## tetragonal Pb₂Mn₂Ca(1 0 0) surface in I4/mmm, thickness t = 9.0 Å
PBE results
remark: not the ground state
net spin moment: 1.49 Bohr magnetons per atom

## indium monotelluride-II, selenium substitutional on tellurium, site fraction 1/16
RPBE results
remark: doubtful: it includes the strain energy of another functional's geometry
substitutional energy: -0.17 eV

## triclinic RhSb₂Se₈ in P1̄
PBE results
transverse acoustic velocity vT in polycrystalline form: 1.681 km/s
Debye temperature from elastic wave velocities: 190.5 K

## beta-silicon nitride(0001) surface in P6₃/m, thickness t = 4.4 Å
MACE-MPA-0 (machine-learned potential) results
surface formation energy: 2.65 J m-2
measured: Si3N4 (phase not stated): mean surface energy = 1.8 J/m² (clean powder)

## wolframite-type scandium tantalate(0 0 1) surface, thickness t = 10.2 Å
LDA results
conduction band minimum below the vacuum level: 3.82 eV

## monoclinic Al₃Ga₂P₄As in Cm, neutral gallium vacancy (next to 3 As and 1 P), 30-atom cell, chemical potentials of the pure elements
PET-OMat-S+D3(BJ) (machine-learned potential) results
E_form: 3.32 eV

## orthorhombic Al₃YN₄ in Cmmm
PBEsol results
K0: 221 GPa

## rhombohedral Al₃Ir(112̄0) surface in R3̄m, thickness t = 8.6 Å
r2SCAN results
near-Fermi-level density of states (DOS, window half-width ≈ 0.2 eV): 0.432 states/eV per atom

## trigonal hafnium diselenide (HfSe₂) in P3̄m1, (0001) biaxial strain, ε∥ = -1.5%
rev-vdW-DF2 results
computed occupied-unoccupied gap: 0.192 eV

## tetragonal Al₂Ru₂LaB in P4/mmm, neutral antisite ruthenium on the aluminum sublattice, cell size N_atoms = 24
PBEsol results
near-Fermi-level density of states (DOS, window half-width ≈ 0.4 eV): 0.549 states/eV per atom

## CaF2, (010) film, about 7 Å thick, with Br for the outermost F
PBE results
conduction band minimum below the vacuum level: 2.84 eV

## rhombohedral tungsten carbide (WC) in R3m, neutral carbon vacancy (site 1 of 2), cell size N_atoms = 28
LDA results
near-Fermi-level density of states (DOS, window half-width ≈ 0.4 eV): 0.418 states/eV per atom